DFT results

Task: estimate the harmonic transition-state theory on optB88-vdW//rev-vdW-DF2 result for the reaction Ti(C2H5)CpCl2* → Ti(C2H4)CpCl2* + H* on Al-terminated Al3Ti(110) (remark: the same calculation in rev-vdW-DF2 missed its lab check on barriers; the barrier may be too low, as DFT didn't follow the whole path; the barrier may be far too high, as the path may not begin at the reactant's lowest pose).
Answer: log10 of the reverse reaction rate per site in s⁻¹ at unit coverages and 300 °C 9.0

Task: estimate the harmonic transition-state theory on r2SCAN+rVV10//rev-vdW-DF2 result for dissociation of adsorbed SiHN(CH3)2 into SiN(CH3)2* and H* on Si-terminated t-WSi2(112) (tetragonal) (remark: the same calculation in rev-vdW-DF2 missed its lab check on barriers; the barrier may be too low, as DFT didn't follow the whole path).
Answer: log10 of the reverse reaction rate per site in s⁻¹ at unit coverages and 300 °C 5.5

Q: What does harmonic transition-state theory on rev-vdW-DF2 give for CH3C(a) → CH3(a) + C(a), CoAl(110), Al/Co termination (remark: this method missed its lab check on barriers; a lower minimum than the products' lies just after the saddle)?
A: The log10 of the reverse reaction rate per site in s⁻¹ at unit coverages and 300 °C is 4.4.

Task: estimate the harmonic transition-state theory on RPBE//rev-vdW-DF2 result for the decomposition of COOH* to CO* + OH* on the Si-terminated (10-11) facet of hexagonal-phase MoSi2.
Answer: log10 of the reverse reaction rate per site in s⁻¹ at unit coverages and 300 °C -5.6

Task: estimate the harmonic transition-state theory on rev-vdW-DF2 result for the reaction CHCHCHCHC* → CCHCHCHC* + H* on Ru(10-15) (remark: this method missed its lab check on barriers).
Answer: log10 of the reverse reaction rate per site in s⁻¹ at unit coverages and 300 °C 6.1

Q: What does harmonic transition-state theory on RPBE//rev-vdW-DF2 give for cleavage of chlorine from surface-bound Ta(CH3)3Cl, with Ta(CH3)3 and Cl both staying adsorbed, on TaSi2(10-12) terminated by silicon (remark: the surface itself rearranges)?
A: The log10 of the reverse reaction rate per site in s⁻¹ at unit coverages and 300 °C is 1.2.

Q: What does harmonic transition-state theory on RPBE//rev-vdW-DF2 give for the reaction Rh(C2H4)2(Cp)* → Rh(cyclo[CCHCHCHCH])(C2H4)2* + H* on Al/Rh-terminated RhAl(110)?
A: The log10 of the reverse reaction rate per site in s⁻¹ at unit coverages and 300 °C is 6.1 and the log10 of the reactive sticking probability at 300 °C is -13.3.

Task: estimate the harmonic transition-state theory on optB88-vdW//rev-vdW-DF2 result for the surface reaction MoOCl4_ads → MoOCl3_ads + Cl_ads on Mo(110) with 23.2 × 10¹⁴ cm⁻² of preadsorbed B (1.12 nm² cell) (remark: the same calculation in rev-vdW-DF2 missed its lab check on clean surfaces' barriers).
Answer: log10 of the reverse reaction rate per site in s⁻¹ at unit coverages and 300 °C -2.6 and log10 of the reactive sticking probability at 300 °C 0.0

Q: What does harmonic transition-state theory on rev-vdW-DF2 give for ring scission on Ir(111) (*cyclo[BBB] → *BBB) (remark: this method missed its lab check on barriers; no saddle, as the path falls straight to the products; a reactant or product has no intact minimum)?
A: The lg(k_rev/s⁻¹) at 300 °C is 3.3.

Q: What does harmonic transition-state theory on RPBE//rev-vdW-DF2 give for the surface reaction SiH2Cl2(ads) → SiH2Cl(ads) + Cl(ads) on C49-TiSi2(021) with Si termination (lattice parameters a < c < b) (remark: DFT didn't follow the whole path)?
A: The log10 of the reverse reaction rate per site in s⁻¹ at unit coverages and 300 °C is -1.4 and the log10 of the reactive sticking probability at 300 °C is -12.9.

Task: estimate the harmonic transition-state theory on rev-vdW-DF2 result for the H-transfer step from adsorbed Si2H6 to the Cu(111) surface, Si2H6* → SiH3SiH2* + H* (remark: this method missed its lab check on barriers; it probably has a faster way to split).
Answer: log10 of the reverse reaction rate per site in s⁻¹ at unit coverages and 300 °C 11.5 and log10 of the reactive sticking probability at 300 °C 0.0

Task: estimate the harmonic transition-state theory on RPBE//rev-vdW-DF2 result for the step TaBr5* + Al* → TaBr4* + AlBr* on Al3Ta(110) with Al termination (remark: the surface itself rearranges; the saddle has no imaginary mode on a rigid slab; a lower path, on which other bonds change too, may exist; further bonds break past the saddle).
Answer: log10 of the reverse reaction rate per site in s⁻¹ at unit coverages and 300 °C -1.7

Task: estimate the harmonic transition-state theory on RPBE//rev-vdW-DF2 result for *MoO(NH)Cl3 + *H → *MoO(NH)Cl2 + *HCl over Mo/N-terminated β-phase Mo2N(001) (remark: a lower minimum than the products' lies just after the saddle; a much lower path may exist; only an estimate, as no saddle converged).
Answer: log10 of the reverse reaction rate per site in s⁻¹ at unit coverages and 300 °C 7.0

Q: What does harmonic transition-state theory on RPBE//rev-vdW-DF2 give for the reaction Rh(MeCp)(chd)* → Rh(cyclo[CH2CHCHCHCHCH])(MeCp)* + H* on Rh(211) (chd: 1,3-cyclohexadiene) (remark: a bond is so stretched that an adsorbate may be little more than its pieces; DFT didn't follow the whole path)?
A: The log10 of the reverse reaction rate per site in s⁻¹ at unit coverages and 300 °C is -6.1.

Q: What does harmonic transition-state theory on optB88-vdW//rev-vdW-DF2 give for SiN(CH3)2_ads + H_ads → HN(CH3)2_ads + Si_ads on nickel-terminated δ-Ni2Si(100) (lattice constants b < a < c) (remark: the same calculation in rev-vdW-DF2 missed its lab check on barriers; the surface itself rearranges)?
A: The log10 of the reverse reaction rate per site in s⁻¹ at unit coverages and 300 °C is -2.4.

Task: estimate the harmonic transition-state theory on optB88-vdW//rev-vdW-DF2 result for NH3* + O* -> NH2* + OH* on W (110) (remark: the same calculation in rev-vdW-DF2 missed its lab check on barriers).
Answer: log10 of the reverse reaction rate per site in s⁻¹ at unit coverages and 300 °C 8.7

Q: What does harmonic transition-state theory on RPBE//rev-vdW-DF2 give for the reaction Ti(CH3)Cl3* → Ti(CH3)Cl2* + Cl* on Al-terminated γ-TiAl(110) (remark: may include the slab's own magnetism)?
A: The log10 of the reverse reaction rate per site in s⁻¹ at unit coverages and 300 °C is 11.9.

Task: estimate the harmonic transition-state theory on RPBE//rev-vdW-DF2 result for C6H6* → cyclo[CCHCHCHCHCH]* + H* on the Co(0001) surface.
Answer: log10 of the reverse reaction rate per site in s⁻¹ at unit coverages and 300 °C 9.4 and log10 of the reactive sticking probability at 300 °C -13.5

Task: estimate the harmonic transition-state theory on RPBE//rev-vdW-DF2 result for the reaction NbCp(CO)4* + H* → Nb(CO)4* + CpH* on Si-terminated NbSi2(10-12) (remark: the surface itself rearranges; the saddle is only one stage's, and another may be higher; the barrier may be far too high, as the path may not begin at the reactant's lowest pose; DFT didn't follow the whole path).
Answer: log10 of the reverse reaction rate per site in s⁻¹ at unit coverages and 300 °C -6.1

Q: What does harmonic transition-state theory on rev-vdW-DF2 give for the step in which adsorbed Al(C2H5)3Cl and adsorbed RuCl(CO)3 react to give adsorbed Al(C2H5)2Cl and adsorbed Ru(C2H5)Cl(CO)3 on Al-terminated RuAl(100) (remark: this method missed its lab check on barriers; the barrier may be too low, as DFT didn't follow the whole path; the barrier may be far too high, as the path may not begin at the reactant's lowest pose; an earlier saddle may be higher)?
A: The log10 of the reverse reaction rate per site in s⁻¹ at unit coverages and 300 °C is -2.9.

Q: What does harmonic transition-state theory on RPBE//rev-vdW-DF2 give for the reaction C2H5* → CH3* + CH2* on Sc/Si-terminated ScSi(010) (axes c < a < b) (remark: the program warned about an electronic state)?
A: The log10 of the reverse reaction rate per site in s⁻¹ at unit coverages and 300 °C is 0.0.

Q: What does harmonic transition-state theory on rev-vdW-DF2 give for the reaction H2O* + F* → HF* + OH* on Al-terminated θ-CuAl2(001) (remark: this method missed its lab check on barriers; a lower minimum than the products' lies just after the saddle)?
A: The log10 of the reverse reaction rate per site in s⁻¹ at unit coverages and 300 °C is 13.0.

Q: What does harmonic transition-state theory on optB88-vdW//rev-vdW-DF2 give for the splitting of adsorbed SiI3N(C(CH3)(NCH3))(CH3) into surface-bound SiI3 and N,N'-dimethylacetamidinate fragments on the NiSi(111) face terminated by both nickel and silicon (Me-amd: N,N'-dimethylacetamidinate) (remark: the same calculation in rev-vdW-DF2 missed its lab check on barriers; a lower path, on which other bonds change too, may exist; only an estimate, as no saddle converged)?
A: The log10 of the reverse reaction rate per site in s⁻¹ at unit coverages and 300 °C is -11.4 and the log10 of the reactive sticking probability at 300 °C is -3.5.

Task: estimate the harmonic transition-state theory on optB88-vdW//rev-vdW-DF2 result for the reaction Si3H8* → SiH3SiH2* + SiH3* on Si-terminated TiSi(210) (axes b < c < a) (remark: the same calculation in rev-vdW-DF2 missed its lab check on barriers; it probably has a faster way to split).
Answer: log10 of the reverse reaction rate per site in s⁻¹ at unit coverages and 300 °C 6.2 and log10 of the reactive sticking probability at 300 °C 0.0